Crystal; Symmetry; System; Theory; Remark; Isotropic ²⁷Al hyperfine coupling a [MHz]; Axial ²⁷Al hyperfine coupling b (A∥ = a + 2b) [MHz]
aluminium nitride; -; Zn–vacancy defect pair (Zn_Al–Va_N), charge +1, spin 1/2, about Cs symmetry, nucleus: Al with 4 N at 1.87 to 1.92 Å, 2.99 Å from the atom with the most spin, mean of 2 alike; r²SCAN on HSE06 geometries; "rough, as it's sensitive to the k-mesh; the isotropic part lacks core polarization"; 11.3; 0.73
alpha-aluminum(III) oxide; #167; Al-site Cr, charge -1, spin 2, about C1 symmetry, nucleus: Al with 6 O at 1.86 to 1.99 Å, 3.46 Å from the atom with the most spin; HSE06; the isotropic part lacks core polarization; 2.72; 0.59